First-principles data

antiferrodistortive SrTiO3, Ru_Ti center, charge 0, spin 1, about C1 symmetry, nucleus: Sr with 12 O at 2.65 to 2.87 Å, 3.39 Å from the atom with the most spin / r²SCAN on HSE06 geometries (remark: some of the distortion may be the host's own; the sign means little, as η is near 1) / ⁸⁷Sr quadrupolar coupling constant C_Q 2.84 MHz
wurtzite GaN (space group P63mc), v_Ga-P_N pair, charge state -3, Cs symmetry / HSE06 at r²SCAN's lattice / average distance between the defect P atom and 3 neighboring Ga atoms 2.242 Å